First-principles data

formula & symmetry & case & functional & remark & result \\
\hline
Al2 Ga1 In1 N4 & P3m1, #156 & - & HSE06 hybrid DFT & - & calculated band gap 2.3 eV \\
Ca1 O6 Sr1 Ti2 & Imm2, #44 & - & MACE-MPA-0 (machine-learned potential) & without LO-TO splitting & highest zone-center phonon 802 cm-1 \\
MgSe & R3m & +1.6% uniaxial strain along [1-100], other dimensions held & PET-MAD-S 1.6+D3(BJ) (machine-learned potential) & - & lowest optical phonon at the zone centre (negative if imaginary) 52.23 cm⁻¹ \\
C5 Mo2 Si3 & R3m, #160 & - & SevenNet-l3i5 (machine-learned potential) & - & volume 11 Å³/atom \\